According to PBE0-D3(BJ), gaseous Al(EtCp) has a shortest Al-C coordination bond length, central Al to ligand C of 2.329 Å, a longest Al-C bond length from the central atom to a ligand of 2.348 Å, a q_IAO(Al) of the central atom of 0.29 e and a Bader charge on the central Al of 0.79 e.
At the ωB97M-V//PBE0-D3(BJ) level, the gas-phase reaction Co(MeCp)(cod) + H2 → CoH(cod) + MeCpH (cod: 1,5-cyclooctadiene) (remark: not checked against measurements; unsure, as CCSD(T) disagrees; a ground state's spin is unsure) shows a ΔH(298 K) of reaction of 196.5 kJ mol⁻¹, a ΔG (298 K, 1 bar) of 162 kJ mol⁻¹, a ΔG (500 K, 1 bar) of 138 kJ mol⁻¹ and a ΔG (700 K, 1 bar) of 116 kJ mol⁻¹.
At the r2SCAN on HSE06 geometries level, a Hf vacancy (VHf) in zircon-type HfO4Si (charge -3, spin 1/2, about Cs symmetry, nucleus: Hf with 8 O at 1.96 to 2.36 Å, 2.35 Å from the atom with the most spin) (remark: this charge is never the stable one) shows a net unpaired spin inside the atomic Voronoi polyhedron of -0.009 electrons.
At the optB88-vdW//r2SCAN+rVV10 level, the reaction [CHO2]* + Mo(CO)6 → [CHO2]Mo(CO)5* + CO at a full inhibitor layer of HCOOH (bound by HCOOH + OH* → CHO2* + H2O; 4.5 per nm²), less one molecule per cell, on OH-terminated amorphous Al2O3 (7.2 OH nm⁻²) (1.11 nm² surface unit cell) (remark: not checked against measurements; one patch of a glass that a learned potential made; the slab has a lower form) shows an adsorbed-product state energy with respect to the isolated reactants of 0.03 eV and a net reaction energy with reactants and products at infinite separation of 0.05 eV.